Simulation summary

HSE06 predicts that O interstitial in amorphous In-Ga-Zn-O (In:Ga:Zn = 3:1:2) (at a site where it rests at charge 0 as a peroxide ion, with O bonded to Ga at 1.95 Å, Zn at 2.38 Å, and O bonded to Zn at 1.98 Å, In at 2.40 Å, In at 2.50 Å, Fermi level at the conduction band minimum, against ½O2) (remark: a learned potential made the glass; not checked against measurements, and a related check on crystals missed; one site in one model) has a formation energy (charge 0) of 0.54 eV. r²SCAN predicts that a Zn atom (bonded to 4 O; 3.71 Å from the defect) at an O vacancy holding two H (charge +2; as one H on metal and a hydroxyl; the missing O was bonded to 1 In, 1 Ga and 1 Zn; nearest metals In at 2.0 Å, Ga at 2.0 Å, Zn at 2.5 Å, Zn at 2.9 Å and Ga at 2.9 Å) in amorphous InGaZnO4 quenched at 3 K/ps (remark: such values missed their lab check; a learned potential made the glass) has a quadrupole coupling C_Q of ⁶⁷Zn of -13.6 MHz and a field-gradient asymmetry η of 0.76. HSE06+rVV10 on r²SCAN+rVV10 geometries predicts that single Pd atom on suspended single-layer 1T-HfSe2 with one V_Se in the top face (remark: the same calculation in r2SCAN+rVV10 missed its lab check) has a binding energy (at its deepest site, against the free atom, positive if bound) of 4.86 eV, an energy relative to the free atom (at the transition state for passing through) of -2.98 eV, an energy relative to an adatom on the pristine sheet (at its deepest site) of -1.61 eV and an energy relative to an adatom on the pristine sheet (at the transition state for passing through) of 0.26 eV. r²SCAN predicts that Mg replacing Ga paired with an O vacancy defect (Mg_Ga–Vac_O) in beta-gallia (-1 charge state, on the oxygen site coordinated by 3 Ga at 1.84 to 1.94 Å and the gallium site coordinated by 6 O at 1.94 to 2.07 Å) (remark: such values missed their lab check) has an initial-state O 1s binding-energy shift from the perfect crystal (mean over 2 atoms 3.7 Å from the defect's centre) of -0.51 eV and an initial-state O 1s binding-energy shift from the perfect crystal (mean over 2 atoms 3.8 Å from the defect's centre) of -0.51 eV. r²SCAN predicts that a freestanding NW (wire axis ∥ [100], D = 1.15 nm) of cubic rhodium monosilicide (RhSi) (P213) (38 atoms/cell, cell formula Rh19Si19, 300 K, I ∥ wire axis) (remark: not checked against measurements) has a ballistic conductance of 3.84 G₀, a ballistic conductance per cross-sectional area of 0.285 ×10¹⁵ S/m², a ratio to the bulk's ballistic conductance per area of 2.98 and a ratio to the bulk's conductivity (at the same constant relaxation time) of 1.92. optB88-vdW//r²SCAN+rVV10 gives the reaction O-H* + Mo(NtBu)2(NMe2)2 → O-Mo(NtBu)(NHtBu)(NMe2)2* (Mo(NtBu)2(NMe2)2 = bis(tert-butylimido)bis(dimethylamido)molybdenum) on a-SiO2 slab with 4.1 surface OH per nm² (cell footprint 1.45 nm²) (remark: r2SCAN+rVV10 missed its lab check on barriers; a lower path may exist; one patch of a glass that a learned potential made; the reference surface relaxed to a lower form; the slab has a lower form) a transition-state energy (relative to the separated reactants) of -1.59 eV. rev-vdW-DF2 predicts that NO on an otherwise clean Ir(111) surface (0.98 intact molecules per nm²) (remark: the same calculation in r2SCAN+rVV10 missed its lab check) has an adsorption energy (negative if bound) of -2.14 eV. RPBE gives the coincidence interface of Cu(111) with Ta-terminated trigonal Ta2N(0001) (13:9 coincidence cell, rotation angle 13.9°, Ta2N strained by -1.2% and -1.2%) (remark: not checked against measurements; an idealized interface) a work of cleaving inside the Cu, leaving its interfacial layer attached of 2.00 J/m². transition-state theory on r²SCAN+rVV10 gives the reaction [C5H6O2]H* + Hf(NEtMe)4 → [C5H6O2]Hf(NEtMe)3* + HNEtMe (Hf(NEtMe)4 = tetrakis(ethylmethylamido)hafnium) at a full inhibitor layer of acetylacetone (enol) (bound by Hacac → C5H7O2* + ½ H2; 2.5 per nm²), less one molecule per cell, on bare ruthenium(0001) (1.57 nm² surface unit cell, gas-phase pressure of 10 Pa) (remark: not checked against measurements; with estimated vibrations) a log10 of the net rate per site in s⁻¹, ignoring competing reactions (150 °C) of 4.1, a log10 of the net rate per site in s⁻¹, ignoring competing reactions (250 °C) of 3.8 and a log10 of the net rate per site in s⁻¹, ignoring competing reactions (350 °C) of 2.4. CCSD(T)//ωB97X-D3(BJ) predicts that the gas-phase dissociative ionization e⁻ + InMe2(OiPr) → InMe2⁺ + OiPr + 2 e⁻ (remark: not checked against measurements) has a thermochemical threshold energy at 0 K of 9.45 eV. ωB97M-V without VV10//ωB97X-D3(BJ) gives gaseous W(O)Me (name: methyloxotungsten) a dipole moment of 2.89 D. rev-vdW-DF2 on r²SCAN+rVV10 geometries predicts that single V atom on freestanding 1T-PtSe2 monolayer with two Se vacancies at nearest sites on opposite faces (remark: the same calculation in r2SCAN+rVV10 missed its lab check; may not be converged) has an energy relative to the free atom (at the transition state for passing through) of -4.82 eV and an energy relative to an adatom on the pristine sheet (at the transition state for passing through) of -1.75 eV.